{"formula": "Si_C near the 4H-SiC(11-20)/SiO2 interface", "case": "6.8 Å into the 4H-SiC from interface 1, at a site bonded to 4 Si", "xc": "HSE", "remark": "one site in one model", "M_tot (spin) for charge state 0 [Bohr magnetons]": 0.00, "shortest bond length of the Si atom, to Si, charge state 0 [angstrom]": 2.150, "IAO charge of the Si atom, charge state 0 [e]": -0.27}
{"formula": "S vacancy complexed with NH near the amorphous HfO2/monolayer WS2 interface", "case": "1.5 Å into the monolayer WS2 from interface 1", "xc": "HSE06+D3(BJ)", "remark": "one site in one model; the passivant doesn't stay bonded at the defect", "M_tot (spin) for charge state +2 [Bohr magnetons]": 0.00}
{"formula": "one NO molecule on free-standing monolayer 1H-MoS2, vacancy of one Mo plus all six S neighbours", "case": "dissociated and chemisorbed", "xc": "HSE06-D3(BJ) on r2SCAN+rVV10 geometries", "remark": "one such state, which may not be the lowest", "total spin magnetic moment [Bohr magnetons]": 1, "largest opposing on-site moment, absolute value inside the PAW augmentation sphere [Bohr magnetons]": 0.50, "magnitude of the largest atomic moment in its PAW sphere [Bohr magnetons]": 0.95, "computed Γ-point band gap (74-atom sheet supercell) [eV]": 0.95}
{"formula": "Si vacancy decorated with 3 H atoms near the interface of Si2N2O on Si(001)", "case": "3.5 Å into the Si from interface 1", "xc": "HSE", "remark": "one site in one model", "M_tot (spin) for charge state -1 [Bohr magnetons]": 0.00}
{"formula": "single He atom interacting with a perfect free-standing monolayer of 1H-MoTe2", "case": "in its well within the opening", "xc": "rev-vdW-DF2 on r2SCAN+rVV10 geometries", "total spin magnetic moment [Bohr magnetons]": 0.00, "largest opposing on-site moment, absolute value inside the PAW augmentation sphere [Bohr magnetons]": 0.66, "magnitude of the largest atomic moment in its PAW sphere [Bohr magnetons]": 0.66}
{"formula": "an N dangling bond (backed by three Ga) with added F near the interface of SiO2 on the polar faces of GaN", "case": "1.0 Å into the GaN from interface 2, the N face, (000-1), of GaN against SiO2", "xc": "HSE", "remark": "one site in one model; the passivant doesn't stay bonded at the defect; the defect moves or rebonds away from this site", "M_tot (spin) for charge state -1 [Bohr magnetons]": 1, "distance from the F atom to its nearest bonded neighbor, Si, in the -1 charge state [angstrom]": 1.831, "IAO charge of the F atom, charge state -1 [e]": -0.51, "largest local magnetic moment by Hirshfeld analysis, on N, charge state -1 [Bohr magnetons]": 0.76}
{"formula": "N on O's site near the interface of SiO2 on the polar faces of Al0.25Ga0.75N", "case": "5.5 Å into the amorphous SiO2 from interface 2, the N face, (000-1), of Al0.25Ga0.75N against SiO2, at a site bonded to 2 Si", "xc": "HSE", "remark": "one site in one model", "M_tot (spin) for charge state +3 [Bohr magnetons]": 0.00, "distance from the N atom to its nearest bonded neighbor, O, in the +3 charge state [angstrom]": 1.191, "IAO charge of the N atom, charge state +3 [e]": -0.11}
{"formula": "HfSiO4/Si(001) interface with a nearby oxygen vacancy", "case": "7.4 Å into the amorphous HfSiO4 from interface 2, the lower (001) face of Si against HfSiO4, at a site bonded to 1 Hf + 1 Si", "xc": "HSE", "remark": "one site in one model", "M_tot (spin) for charge state 0 [Bohr magnetons]": 0.00, "shortest distance between neighboring atoms across the vacancy, Si-Hf, charge state 0 [angstrom]": 2.95}
{"formula": "N dangling-bond site backed by two Si with H added, close to the Si3N4/polar-GaN interfaces", "case": "3.4 Å into the amorphous Si3N4 from interface 2, the N face, (000-1), of GaN against Si3N4", "xc": "HSE", "remark": "one site in one model", "M_tot (spin) for charge state 0 [Bohr magnetons]": 0.00}
{"formula": "O vacancy with 2 F atoms added near the interface between Si4O5N2 and Si(001)", "case": "0.6 Å into the Si from interface 2", "xc": "HSE", "remark": "one site in one model", "M_tot (spin) for charge state 0 [Bohr magnetons]": 0.00}
{"formula": "CH occupying one sulfur site in suspended monolayer GaS", "xc": "HSE", "remark": "such sites, shapes and spins missed their lab check", "total spin moment, charge state +1 [Bohr magnetons]": 0.0, "total spin moment, charge state 0 [Bohr magnetons]": 1, "total spin moment, charge state -1 [Bohr magnetons]": 0.0}
{"formula": "V_O near the a-SiO2/β-Ga2O3(-201) interface", "case": "1.7 Å into the β-Ga2O3 from interface 1, at a site bonded to 3 Ga", "xc": "HSE", "remark": "one site in one model", "M_tot (spin) for charge state +1 [Bohr magnetons]": 1, "smallest Ga-Ga interatomic distance across the vacant site (charge state +1) [angstrom]": 3.31, "largest local magnetic moment by Hirshfeld analysis, on Ga, charge state +1 [Bohr magnetons]": 0.57}
{"formula": "Ni adatom on free-standing monolayer GeS (puckered)", "xc": "HSE", "remark": "the same atoms are lower as another defect; such sites, shapes and spins missed their lab check", "total spin moment, charge state +1 [Bohr magnetons]": 1, "nearest-neighbor Ni–S distance in charge state +1 [angstrom]": 2.24, "h_Ni above the outer atomic plane (q = +1) [angstrom]": 0.95, "Bader charge on Ni (q = +1) [e]": 0.37, "total spin moment, charge state 0 [Bohr magnetons]": 0.0, "nearest-neighbor Ni–S distance in charge state 0 [angstrom]": 2.09}
{"formula": "V_C near the interface of Al2O3 on the 4H polytype of SiC, (0001) face", "case": "5.9 Å into the 4H-SiC from interface 2, the C face, (000-1), of 4H-SiC against Al2O3, at a site bonded to 4 Si", "xc": "HSE", "remark": "one site in one model", "M_tot (spin) for charge state 0 [Bohr magnetons]": 0.00, "smallest Si-Si interatomic distance across the vacant site (charge state 0) [angstrom]": 2.65}
{"formula": "a Ga vacancy near the interface of pseudomorphic Al0.5Ga0.5N on GaN(0001)", "case": "4.2 Å into the GaN from interface 2, the N face, (000-1), of GaN against Al0.5Ga0.5N, at a site bonded to 4 N", "xc": "HSE", "remark": "one site in one model", "M_tot (spin) for charge state -3 [Bohr magnetons]": 0.00, "smallest N-N interatomic distance across the vacant site (charge state -3) [angstrom]": 3.49}
{"formula": "•In≡P2O dangling bond with an added F, near the HfO2/InP(001) interface with In termination", "case": "1.0 Å into the InP from interface 2, the lower cation-terminated (001) face of InP against HfO2", "xc": "HSE", "remark": "one site in one model; the passivant also bonds to other atoms; its depth differs with its charge", "M_tot (spin) for charge state +1 [Bohr magnetons]": 1, "distance from the F atom to its nearest bonded neighbor, Hf, in the +1 charge state [angstrom]": 2.172, "IAO charge of the F atom, charge state +1 [e]": -0.55, "largest local magnetic moment by Hirshfeld analysis, on P, charge state +1 [Bohr magnetons]": 0.27}